With r2SCAN+rVV10, we obtain for CH4 adsorbed on bare C54-TiSi2(001) (coverage 0.64 per nm², intact) (remark: the thin slab distorts; the surface is metastable, as it has a lower form) a closest bonding distance of adsorbate C to surface Ti of 2.78 Å and a largest change in C-H bond length on adsorption of 0.012 Å.
Calculations on aniline adsorbed on bare TiN(111), ending in Ti (coverage 1.08 × 10¹⁴ cm⁻², molecular state) with rev-vdW-DF2 (remark: may include a change of the slab's magnetic state) yield a closest bonding distance of adsorbate C to surface Ti of 2.06 Å.